Simulation summary

With r2SCAN+rVV10, we obtain for a neutral B atom on Ga's site in clean (110) face of GaP (in-plane supercell area 1.25 nm²) a mean B–host bond length ⟨d⟩ at a site in the outermost atomic layer of 1.96 Å, a mean B–host bond length with B one atomic layer below the topmost layer of 2.05 Å, an average bond distance ⟨r⟩ to the surrounding host atoms for B in the third atomic plane of 2.06 Å, a mean B-host bond length, fourth atomic layer of 2.06 Å and a mean distance from boron in the sixth atomic layer to its bonded host neighbours of 2.07 Å.